Computed values

a single Pt adatom on Ni(111) under 1.5% of biaxial tension by RPBE (remark: the adatom is metastable, as it's lower once it enters or rearranges the surface) -> shortest interatomic distance to Ni at the equilibrium adsorption site (lowest in energy) 2.43 angstrom, perpendicular height over the clean surface's highest atom, in the most favorable site 1.92 angstrom, net Bader charge at the lowest-energy adsorption site -0.41 e, absolute Hirshfeld spin moment of the adatom at its most stable site 0.40 μ_B
HfO₂ (amorphous) on MoS₂ (monolayer), O atom (bonded to 2 Hf at 1.96 to 1.98 Å with an angle of 136°; 3.1 Å from the defect's centre; 2.1 Å into the amorphous HfO2 from the interface) at an O dangling bond (backed by three Hf) (charge -1; 2.0 Å into the amorphous HfO2 from the interface) in a stack by HSE06 ΔSCF on HSE06+D3(BJ) geometries (remark: atoms' shifts narrowly missed their lab check; one small model of the interface) -> O 1s binding energy shift with respect to the same atom without the defect -0.23 eV